DFT results

## CdRuF6 [R-3]
r²SCAN shifted to the HSE06 gap results
refractive index for 589 nm light polarised normal to the c axis: 1.71
refractive index nc at 589 nm: 1.74

## Rb2TcBr2Cl4 [I4/mmm, No. 139]
r²SCAN+rVV10 shifted to the HSE06 gap results
refractive index for 589 nm light polarised normal to the c axis: 1.99
refractive index nc at 589 nm: 2.12

## C10H11NO4 [P-1, No. 2]
r²SCAN+rVV10 shifted to the HSE06 gap results
589 nm refractive index along an indicatrix axis inclined at 29° to b: 1.52
refractive index at 589 nm in a direction 33° from the a axis: 1.84
refractive index at 589 nm at 40° to the c axis: 2.07

## Hg2ZnTe3 [Cc, No. 9]
r²SCAN+rVV10 shifted to the HSE06 gap results
refractive index at 589 nm in a direction 33° from the a axis: 3.64
n (E ∥ b, λ = 589 nm): 3.68
refractive index at 589 nm at 52° to the c axis: 3.74

## KTa3O6(TeO3)2 [Pbcm, No. 57]
r²SCAN shifted to the HSE06 gap results
refractive index along the a axis at 589 nm: 2.14
n (E ∥ b, λ = 589 nm): 2.02
refractive index nc at 589 nm: 2.13

## SbO2 [Pna21]
r²SCAN shifted to the HSE06 gap results
refractive index along the a axis at 589 nm: 2.25
n (E ∥ b, λ = 589 nm): 2.13
refractive index nc at 589 nm: 2.24
experiment: refractive index = 2 (cervantite, at 589 nm, single value listed)

## Y2HgI6 [P-31m]
r²SCAN+rVV10 shifted to the HSE06 gap results
refractive index for 589 nm light polarised normal to the c axis: 2.16
refractive index nc at 589 nm: 2.18

## C13H14N2O5S [P-1, No. 2]
r²SCAN+rVV10 shifted to the HSE06 gap results
refractive index at 589 nm in a direction 43° from the a axis: 1.67
refractive index at 589 nm at 47° to the c axis: 1.87
589 nm refractive index along an indicatrix axis inclined at 41° to b: 2.19

## KBiTeO6 [P312]
r²SCAN shifted to the HSE06 gap results
refractive index for 589 nm light polarised normal to the c axis: 1.95
refractive index nc at 589 nm: 1.82

## K3NaZn2Ge2 [Pm, No. 6]
r²SCAN shifted to the HSE06 gap results
refractive index at 589 nm in a direction 35° from the a axis: 3.65
n (E ∥ b, λ = 589 nm): 5.01
refractive index at 589 nm at 50° to the c axis: 4.93

## PtGeTe [Pca2_1, No. 29]
r²SCAN shifted to the HSE06 gap results
refractive index along the a axis at 589 nm: 5.35
n (E ∥ b, λ = 589 nm): 5.68
refractive index nc at 589 nm: 5.37

## Sc2Ti2O7 [C2/m, No. 12]
r²SCAN shifted to the HSE06 gap results
refractive index at 589 nm at 27° to the c axis: 2.00
n (E ∥ b, λ = 589 nm): 2.03
refractive index at 589 nm in a direction 16° from the a axis: 2.08

## AmSiBO5 [P3_1, No. 144]
r²SCAN shifted to the HSE06 gap results
refractive index for 589 nm light polarised normal to the c axis: 1.81
refractive index nc at 589 nm: 1.79

## K2Co2PdO6 [C2/m]
r²SCAN+U shifted to the HSE06 gap results
refractive index at 589 nm normal to the ab plane: 2.09
n (E ∥ b, λ = 589 nm): 2.48
refractive index along the a axis at 589 nm: 2.48

## Y3AuS6 [P-1]
r²SCAN shifted to the HSE06 gap results
refractive index at 589 nm in a direction 34° from the a axis: 2.55
589 nm refractive index along an indicatrix axis inclined at 45° to b: 3.60
refractive index at 589 nm in another direction 45° from the b axis: 3.81

## Fr2AmF6 [P-3m1]
r²SCAN shifted to the HSE06 gap results
refractive index for 589 nm light polarised normal to the c axis: 1.59
refractive index nc at 589 nm: 1.56

## KPbMgCl6 [P-31c, No. 163]
r²SCAN+rVV10 shifted to the HSE06 gap results
refractive index for 589 nm light polarised normal to the c axis: 2.38
refractive index nc at 589 nm: 2.18

## Ca2ScTaO6 [P21/m]
r²SCAN shifted to the HSE06 gap results
n (E ∥ b, λ = 589 nm): 2.03
refractive index at 589 nm at 38° to the c axis: 2.06
refractive index at 589 nm in a direction 38° from the a axis: 2.06

## Tl2Mg3Cl8 [C2/m, No. 12]
r²SCAN shifted to the HSE06 gap+SOC results
n (E ∥ b, λ = 589 nm): 1.80
refractive index nc at 589 nm: 1.81
refractive index at 589 nm normal to the bc plane: 1.87

## TlZn3GaO6 [R3m, No. 160]
r²SCAN shifted to the HSE06 gap results
refractive index for 589 nm light polarised normal to the c axis: 2.21
refractive index nc at 589 nm: 2.19

## PbLa2Br2 [P-3m1, No. 164]
r²SCAN+rVV10 shifted to the HSE06 gap results
refractive index for 589 nm light polarised normal to the c axis: 2.20
refractive index nc at 589 nm: 3.72

## C8H6BrNS [P212121]
r²SCAN+rVV10 shifted to the HSE06 gap results
refractive index along the a axis at 589 nm: 2.43
n (E ∥ b, λ = 589 nm): 1.93
refractive index nc at 589 nm: 1.99

## Ca2ZnO3 [Cmc2_1, No. 36]
r²SCAN shifted to the HSE06 gap results
refractive index along the a axis at 589 nm: 1.85
n (E ∥ b, λ = 589 nm): 1.83
refractive index nc at 589 nm: 1.82

## K3La2ScS6 [C2/m]
r²SCAN+rVV10 shifted to the HSE06 gap results
refractive index at 589 nm normal to the ab plane: 2.18
n (E ∥ b, λ = 589 nm): 2.34
refractive index along the a axis at 589 nm: 2.34